First-principles data

| Formula | Space group | Method | Remark | Energy relative to the P63/mmc structure [meV/atom] |
|---|---|---|---|---|
| iron telluride | Fm-3m | MACE-MPA-0 (machine-learned potential) | not the ground state; doubtful: it includes the strain energy of another functional's geometry | 273.7 |
| BN | P-6m2 | non-SCC DFTB+LJ (tight binding) | doubtful: it includes the strain energy of another functional's geometry | 5.54 |
| copper(II) selenide | P4/nmm | PW91 | doubtful: it includes the strain energy of another functional's geometry | 66.71 |
| ordered Mg<sub>0.5</sub>Zn<sub>0.5</sub> | P-6m2 | PET-OMAD-S (machine-learned potential) | - | 85.32 |